[r2SCAN] Sn6Fe6Y (No. 71): magnetization M = 0.00 μB per atom
[r2SCAN] Ir8Nb (No. 139): bare Drude plasma energy = 5.62 eV, minimum Drude plasma frequency over polarization directions = 5.30 eV, lowest plasmon frequency = 13.78 eV, Q_LSP (−ε′/ε″) at 633 nm = 0.19, solar absorptivity of the opaque material = 27 %, light transmittance τv of a 10 nm layer = 10 %
[r2SCAN] L21 AlTaNi2: C11 = 258 GPa, C12 = 188 GPa, C44 = 102 GPa
[r2SCAN] RhZr3N (No. 63): maximum ρλ over the transport axes = 24.9 ×10⁻¹⁶ Ω m²
[r2SCAN+rVV10] VSnS3 (No. 62): magnetization M = 0.24 μB per atom
[r2SCAN+rVV10] chalcopyrite SnMgAs2: incompressibility = 55 GPa
[r2SCAN] TiBiKO4 (No. 14): formation energy per atom = -2.34 eV per atom
[r2SCAN] In8CuSr2 (No. 123): lightness (L*) = 91, CIELAB a* = 0.00, color parameter b* = 2, CIE 1976 a,b chroma = 2
[r2SCAN] SrHg2 (P6/mmm): Drude plasma energy ħΩ_p = 4.57 eV, root-mean-square Fermi velocity = 6.53 ×10⁵ m/s, resistivity–mean free path product (ρλ) = 17.0 ×10⁻¹⁶ Ω m², lowest plasma frequency ωp = 4.42 eV, largest intraband plasma frequency = 4.85 eV, ρλ product along the best axis = 17.0 ×10⁻¹⁶ Ω m²
[r2SCAN shifted to the HSE06 gap] Zn4As2Se (No. 63): n(0) = 3.30, electronic dielectric constant = 10.9, real refractive index (589 nm) = 4.07, long-wavelength birefringence = 0.292, birefringence at a wavelength of 589 nm = 0.455, optical absorption edge at 1 μm⁻¹ (direct transitions only) = 1.43 eV
[r2SCAN+rVV10 shifted to the HSE06 gap] Tl3SbBr6 (P42/m): n(0) = 2.40, electronic dielectric constant = 5.76, real refractive index (589 nm) = 2.61, long-wavelength birefringence = 0.053, birefringence at a wavelength of 589 nm = 0.060, Abbe number = 7.1
[r2SCAN] SrIrGe (P-6m2): real part ε1 of the complex permittivity for 633 nm light = -3.4, ε2 at 633 nm = 15
[r2SCAN + spin-orbit coupling] CsGeB3O7 (No. 33): SOC-induced valence-band spin splitting = 0.00 meV, magnitude of the conduction-band spin splitting = 0.00 meV
[r2SCAN] ScInAs2O8 (No. 119): band gap pressure coefficient = 47.0 meV/GPa, calculated volumetric deformation potential of the energy gap = -7.13 eV, calculated derivative of the smallest direct gap with respect to ln V = -6.99 eV, bulk modulus B = 152 GPa
[r2SCAN+rVV10] PaCe2Rb3Te6 (No. 12): magnetization M = 0.33 μB per atom
[r2SCAN] Cu2NiMg (No. 139): shortest Mg–Cu bond length = 2.60 Å, shortest Ni–Cu bond length = 2.60 Å